Computed values

* dissociation of adsorbed CH₃CH₂CCHCCHCH into adsorbed CH₃CHCCHCCHCH and H on the Co/Si-terminated CoSi₂(110) surface: harmonic transition-state theory on optB88-vdW//rev-vdW-DF2 (remark: the same calculation in rev-vdW-DF2 missed its lab check on barriers) log10 of the forward rate constant in s⁻¹ (200 °C) 7.8, log10 of the forward rate constant in s⁻¹ (300 °C) 8.6, log10 of the forward rate constant in s⁻¹ (400 °C) 9.2, log10 of the backward rate constant in s⁻¹ (300 °C, per site at unit coverages) 9.2
* hydroxylated bixbyite Y₂O₃(111) with 3.1 bridging OH/nm², reaction O-H* + InMe3 → O-InMe2* + CH4 (first ligand exchange), 1.94 nm² cell: rev-vdW-DF2//r2SCAN+rVV10 (remark: not checked against measurements) adsorption energy before reaction (negative if bound) -1.57 eV, reaction energy (from the separated reactants to the separated products) -1.49 eV, reaction energy (from the separated reactants to the adsorbed products, before desorption) -1.66 eV, desorption energy of the gaseous product 0.17 eV
* hydroxyl-terminated monoclinic HfO₂(1̄11) (2.3 terminal + 2.3 bridging OH per nm²), ordered monolayer of the silanetriol C4H12O3Si (O-H* + R-Si(OH)3 → O-Si(OH)2R* + H2O, R = butyl): optB88-vdW on rev-vdW-DF2 geometries (remark: not checked against measurements; the silanes aren't cross-linked; a small difference, which magnifies errors; at one density or more, protons moved, so the layer isn't quite the equation's product; at one density or more, includes a rearrangement of the surface) reaction energy per added molecule (on going from 2.29 to 4.58 per nm², negative if favourable) -1.2 eV
* SiO₂(101) (α-cristobalite, 4.9 single silanols/nm²), band of the bend of OH bonded to Si and Zr (mixed with the Si-O stretch of OH bonded to Si; one mode per cell) at the reacting site before the step Zr-O-H* + Hf(NMe2)4 → Zr-O-Hf(NMe2)3* + HNMe2 (earlier: ZrCl4 binds at O-H and loses Cl as HCl, then H2O replaces the grafted group's Cl with OH, releasing HCl (three times)), 1.6 nm² cell: r2SCAN+rVV10 (remark: not checked against measurements) infrared intensity (per cell, field normal to the surface) 8.2 km/mol
* VN in P-6m2, Be on V's site: PBEsol on r2SCAN geometries (remark: not checked against measurements; a structure wasn't relaxed in its final electronic state) solution energy (against bulk Be and bulk V) 3.60 eV
* gaseous MnCp(CO)2(CNMe)⁻, doublet, anion of: dicarbonyl(cyclopentadienyl)(methyl isocyanide)manganese: ωB97X-D3(BJ) (remark: the ion is at best metastable) zero-point energy 4.044 eV
* non-crystalline InGaZnO₄ formed by cooling at 270 kelvin per picosecond, O atom (neighbours Ga at 1.82 Å (which has 4 O), Ga at 1.86 Å (4 O), Zn at 1.98 Å (5 O); 3.28 Å from the defect) at an O vacancy (charge 0; the missing O was bonded to 2 In and 2 Zn; nearest metals In at 1.4 Å, Zn at 2.0 Å, Zn at 2.0 Å, Zn at 3.3 Å and Ga at 3.3 Å): LAK with a full core hole on r2SCAN geometries (remark: such values missed their lab check; a learned potential made the glass; the structure isn't a minimum in HSE06; includes a lasting rearrangement of the glass) shift of the onset of the O K-edge absorption (relative to the same atom without the defect) 0.14 eV, shift of the centroid of the O K-edge absorption (relative to the same atom without the defect) 0.23 eV
* amorphous In-Ga-Zn-O (In:Ga:Zn = 2:3:1), O atom (bonded to 3 In and 1 Zn; 3.40 Å from the defect) at interstitial H (charge +1; as a hydroxyl; nearest metals Ga at 2.4 Å, Ga at 2.5 Å, Ga at 2.6 Å, In at 2.8 Å and Zn at 2.8 Å): HSE06 on r2SCAN geometries (remark: such values missed their lab check; a learned potential made the glass; the sign means little, as η is near 1) quadrupole coupling C_Q of ¹⁷O 1.98 MHz
* beta-silicon nitride, complex formed by P incorporated on the Si sublattice and Ti incorporated on the Si sublattice, charge -2, spin 1/2, about C1 symmetry, nucleus: Ti with 4 N at 1.93 to 1.99 Å, part of the defect and with the most spin: PBEsol on HSE06 geometries (remark: transition-metal guests' couplings missed their lab check; much of the isotropic part may be the PAW potential's error; the orbital term is left out, and may be large) isotropic ⁴⁷Ti hyperfine coupling a 21.5 MHz
* Al(CH₃)₃ on the mixed aluminum/ruthenium-terminated RuAl (110) surface: detailed balance with unit sticking on optB88-vdW//rev-vdW-DF2 (remark: the same calculation in rev-vdW-DF2 missed its lab check on binding energies) log10 of the desorption rate constant in s⁻¹ (200 °C) 0.2, log10 of the desorption rate constant in s⁻¹ (300 °C) 3.3, log10 of the desorption rate constant in s⁻¹ (400 °C) 5.5
* gallium antimonide, Sn incorporated on the Sb sublattice, charge -1: r²SCAN displacement of Sn from the lattice site 0.01 Å
* interstitial O atom in the vicinity of the a-Al₂O₃/a-InGaZn₄O₇ interface, 4.3 Å into the amorphous InGaZn4O7 from interface 1, bonded to 1 Ga + 1 In + 2 Zn at charge 0, bonded to 2 Al + 1 In + 1 Zn at charge -2: HISS (remark: one site in one model; a metastable level in HSE06; the glass itself may hold the carrier; the defect moves or rebonds away from this site; its depth differs with its charge; the same calculation in HSE06 missed its lab check) transition level above valence band of amorphous InGaZn4O7 (0/-1) 2.93 eV
* non-crystalline In-Zn oxide of metal composition In:Zn = 5:1, nearest metal to an H on metal at an O vacancy holding one H (charge +1): r2SCAN ΔSCF (remark: not checked against measurements; a learned potential made the glass; without the cell's charged background, about 0.2 eV higher per unit of positive charge; some sites include a lasting rearrangement of the glass) core-level In 3d binding-energy shift (relative to its element's mean in the defect-free film, mean over 14 sites where that is In) 0.25 eV, core-level In 3d binding-energy shift (relative to its element's mean in the defect-free film, lowest of 14 sites where that is In) -0.24 eV, core-level In 3d binding-energy shift (relative to its element's mean in the defect-free film, highest of 14 sites where that is In) 0.45 eV, core-level In 3d binding-energy shift (relative to its element's mean in the defect-free film, mean over the 7 sites where it's bonded to 4 O and 1 H) 0.35 eV, core-level In 3d binding-energy shift (relative to its element's mean in the defect-free film, mean over the 6 sites where it's bonded to 5 O and 1 H) 0.10 eV, core-level Zn 2p binding-energy shift (relative to its element's mean in the defect-free film, mean over 7 sites where that is Zn) 0.44 eV
* a-WO₃, one He atom, at one cell's bottleneck, centred 3.44 Å from the nearest atom of the undisturbed glass, closest contact He to O 3.43 Å: PBE0-D3(BJ) on r2SCAN+rVV10 geometries (remark: not checked against measurements; a learned potential made the glass; its cells are open ones, with large voids; the top is approximate, as no saddle converged) barrier to permeation (highest point of the easiest path through the glass, relative to the free gas) -0.02 eV, barrier to diffusion (highest point of the easiest path through the glass, relative to the lowest site) 0.02 eV
* bare Ge(001)-2×1, band of the antisymmetric Ge-H stretch of GeH3 bonded to Ge (2 modes per cell) at the reacting site after the step GeH4(g) → GeH3* + H* (at the two atoms of one dimer (bare Ge and bare Ge)), 2.6 nm² cell: GGA-PBEsol (remark: the product may have lower forms) harmonic wavenumber (intensity-weighted mean) 2084 cm-1
* clean amorphous Al₂O₃ surface, Cl atom (in BCl2; bonded to B) of reacted BCl3 (split into BCl2 (on Al and O) and Cl (on Al)), coverage 0.90 per nm²: PBEsol ΔSCF on r2SCAN+rVV10 geometries (remark: its lab check passed, but had no case like this; one small patch, and a learned potential made the glass; other products may be lower) core-level Cl 2p3/2 binding energy (from the vacuum level of the adsorbate-free surface, calibrated to one measured line) 205.19 eV
* cubic ruthenium monosilicide in Pm3̄m, vacancy-mediated migration of Y, on Ru's site, paired with a vacancy of Ru: PBEsol on r2SCAN geometries (remark: the same calculation in r2SCAN missed its lab check; may not be converged with the cell's size; an upper bound) activation energy of diffusion at a fixed vacancy concentration 2.85 eV
* 4H-SiC:Ti (P63mc, [Ti] = 1.3×10²¹ cm⁻³, 2.78% of C sites), periodic array of neutral dopants, site beside 4 Si (quasi-cubic), at the undoped r2SCAN lattice, site symmetry m, no spin-orbit coupling: HSE06 on r2SCAN geometries (remark: not checked against measurements) mean energy of the lowest Ti d level in the conduction band (above the valence band edge) 3.40 eV, bottom of the lowest Ti d level in the conduction band (above the valence band edge) 3.38 eV, top of the lowest Ti d level in the conduction band (above the valence band edge) 3.41 eV, filling of the lowest Ti d level in the conduction band 0.0 %, share on Ti of the lowest Ti d level in the conduction band 36 %
* wurtzite ZnO in P63mc, Ag on Zn's site next to Mg on Zn's site, charge 0, spin 1/2, about C1 symmetry, nucleus: O with 3 Zn at 1.95 to 1.96 Å and 1 Ag at 2.23 Å, 2.23 Å from the atom with the most spin: r2SCAN on HSE06 geometries quadrupole coupling eQVzz/h of ¹⁷O -1.51 MHz, net spin on the atom (in its Voronoi cell) 0.117 electrons
* CH₃CH(CH₂)CH₃ elimination from Al(CH₃CH(CH₂)CH₃)3* to Al(CH₃CH(CH₂)CH₃)2* + CH₃CH(CH₂)CH₃* on Al/Sc-terminated Al₃Sc(111) with a Br precoverage of 6.9 per nm², 2.03 nm² cell: r2SCAN+rVV10//rev-vdW-DF2 (remark: the same calculation in rev-vdW-DF2 missed its lab check on clean surfaces' barriers; it binds differently on the clean surface) energy of the transition state less that on the clean surface, both relative to the gas 1.81 eV
* gas-phase ligand exchange TiCpCl3 + AlCl3 → TiCl4 + AlCpCl2: PBE0-D3(BJ)//ωB97X-D3(BJ) (remark: not checked against measurements) reaction enthalpy at 298 K 76.2 kJ/mol
* CH₃CHCH₂* → CH₂CHCH₂* + H* step on the (101) face of Al/Cu-terminated θ-CuAl₂: harmonic transition-state theory on RPBE//rev-vdW-DF2 (remark: the reactant is unbound in this method, so this means little) log10 of the forward rate constant in s⁻¹ (200 °C) 8.5, log10 of the forward rate constant in s⁻¹ (300 °C) 9.4, log10 of the forward rate constant in s⁻¹ (400 °C) 10.1
* N-doped antipolar Pbca Hf₀.₅Zr₀.₅O₂ (3.12% of anion sites) with charge-compensating vacancies on 1.56% of the O sites, clamped to the polar phase's (111) plane at 0% biaxial strain, in its own lowest orientation, one quasi-random Hf16Zr16O61N2 cell: r2SCAN+rVV10 effective coordination number of N 3.8, mean bond length of N 2.125 Å
* gas-phase reaction Ir(Me-amd)3 + H2O → Ir(OH)(Me-amd)2 + HMe-amd, Me-amd: N,N'-dimethylacetamidinato: transition-state theory on r2SCAN-D4//PBE0-D3(BJ) (remark: not checked against measurements; the saddle lies below the separated products; the barrier from the reactants' complex may be much higher) log10 of the rate per molecule in s⁻¹ under 100 Pa of the co-reactant (200 °C) -3.9, log10 of the rate per molecule in s⁻¹ under 100 Pa of the co-reactant (300 °C) -2.9, log10 of the rate per molecule in s⁻¹ under 100 Pa of the co-reactant (400 °C) -2.1
* N vacancy near the interface of Si₃N₄ on the polar faces of GaN, 1.5 Å into the amorphous Si3N4 from interface 1, the Ga face, (0001), of GaN against Si3N4: HSE (remark: one site in one model; a metastable level; the defect moves or rebonds away from this site; this method missed its lab check) transition level above valence band of GaN (+1/0) 2.58 eV, transition level above valence band of GaN (0/-1) 2.03 eV
* magnesia, complex formed by F incorporated on the O sublattice and N incorporated on the O sublattice, charge +1, spin 1/2, about C2 symmetry, nucleus: Mg with 4 O at 2.02 to 2.10 Å, 1 N at 2.10 Å and 1 F at 2.25 Å, 2.1 Å from the atom with the most spin, mean of 2 alike: r2SCAN on HSE06 geometries (remark: the isotropic part lacks core polarization) isotropic ²⁵Mg hyperfine coupling a 3.10 MHz, axial ²⁵Mg hyperfine coupling b (A∥ = a + 2b) -0.33 MHz
* zincblende boron nitride, complex formed by O incorporated on the N sublattice and a vacant B site, charge -1, spin 1/2, about Cs symmetry, nucleus: O with 3 B at 1.52 Å, part of the defect, 2.82 Å from the atom with the most spin: HSE principal ¹⁷O hyperfine value (smallest in size) 2.16 MHz, principal ¹⁷O hyperfine value (middle in size) 3.59 MHz, principal ¹⁷O hyperfine value (largest in size) 3.80 MHz, core-polarization part of the isotropic ¹⁷O hyperfine coupling 0.20 MHz
* cubic tungsten in Pm3̄n, vacancy-mediated migration of Sb, on W's site, paired with a vacancy of W: r²SCAN (remark: not checked against measurements) migration barrier (in all three dimensions) 3.64 eV, top of the highest hop in which the guest moves (above the lowest guest-vacancy pair) 1.43 eV, solute-vacancy binding energy (positive if they attract) 1.12 eV
* Zr(CH3C(CH2)CH3)I3 adsorbed on Al-terminated D023-ZrAl3(110): rev-vdW-DF2 shortest bond from adsorbate Zr to surface Al 2.89 Å, shortest bond from adsorbate Zr to surface Zr 3.05 Å, shortest bond from adsorbate C to surface Al 2.08 Å, shortest bond from adsorbate I to surface Al 2.77 Å, Zr-C bond length within the adsorbate 2.35 Å, longest Zr-H bond length within the adsorbate 2.36 Å
* wet-chemical scission of the organosilicate low-k model compound Si(CH₃)₂(OH)–OSi(OH)₃ at its Si–O bond by two molecules of HF in aqueous medium, 3 further explicit waters, etchant at 1 mol/L, its parts already together, associative path: LC-ωPBE-D3(BJ)/SMD//B3LYP-D4 (remark: this method missed its lab check) Gibbs energy barrier at 25 °C (largest rise from the reactants or any minimum reached first) 70.7 kJ/mol, log10 of the Eyring rate per bond in s⁻¹ (25 °C, 1 mol/L of preassociated etchant) 0.4
* AlH3(N(CH3)3) adsorbed on Al/Ni-terminated NiAl(110) precovered with 1.2 iPr-dad per nm², 1.64 nm² cell, iPr-dad: 1,4-diisopropyl-1,4-diazabutadiene: optB88-vdW//rev-vdW-DF2 (remark: the same calculation in rev-vdW-DF2 missed its lab check on clean surfaces; the clean surface's cell may differ in width) change in adsorption energy from the clean surface (positive if weaker) 0.11 eV
* O2 adsorbed on Ru(10-15) precovered with 1.8 (EtCp) per nm², 1.69 nm² cell: optB88-vdW//rev-vdW-DF2 (remark: the same calculation in rev-vdW-DF2 missed its lab check on clean surfaces; an adsorbed state may be short-lived; it may split as it lands; the clean surface's cell may differ in width) change in adsorption energy from the clean surface (positive if weaker) 0.56 eV